First-principles data

1. As-substituted 3C-SiC (F-43m, 0.926% of the C sublattice, dopant concentration 4.5×10²⁰ cm⁻³), periodic charge-neutral doping, pristine r2SCAN lattice constants, SOC not included: r2SCAN (remark: not checked against measurements) carrier group velocity at the Fermi surface divided by that of the pristine host band, corrected for the array's zone folding 1, spectral weight of the unfolded band at the Fermi surface 90 %, contribution of arsenic orbitals to the band on the Fermi surface (FS) 1.4 %, projected weight of the undoped band on the atom to be replaced, at the Fermi surface 0.3 %
2. bulk SnO2 (P42/mnm) in which Hf substitutes for 4.17 mol% of the Sn (dopant density 1.1×10²¹ cm⁻³), periodic charge-neutral doping, pristine r2SCAN lattice constants, SOC not included: r2SCAN (remark: not checked against measurements) doped-to-undoped conduction band velocity ratio at the filling level for one electron per dopant, corrected for supercell band folding 0.96, unfolded conduction-band spectral weight at the Fermi level expected for one electron per dopant 97 %, Hf character of the CB (at E_F for 1 e⁻ per dopant) 0.5 %, wavefunction weight of the undoped conduction band on the replaced atom, at the nominal Fermi level for one electron per impurity atom 2.2 %